At the PBEsol level, rock-salt GaP (Fm-3m) shows a density of states within about 0.2 eV of the Fermi level of 0.525 states/eV per atom, a mean Fermi velocity of 8.376 10⁵ m/s, a shear modulus (Hill average) of 32.31 GPa, a Young's modulus (Hill average) of 87.56 GPa, an elastic constant C11 of 189.0 GPa and an elastic constant C12 of 56.39 GPa. As measured, GaP (F-43m) has a shear modulus of 56.5 GPa and a Young's modulus of 140 GPa.
At the r2SCAN level, HgSn2SeTe2 (I4/mmm) shows a density of states within about 0.2 eV of the Fermi level of 0.222 states/eV per atom.
According to r2SCAN, PbBa4Br10 (I4/m) has an electron effective mass of 1.42 m_e.
According to PET-MAD-S 1.6 (machine-learned potential), HfLaP2 (R-3m) has a lowest optical phonon at the zone centre (negative if imaginary) of 96.93 cm⁻¹.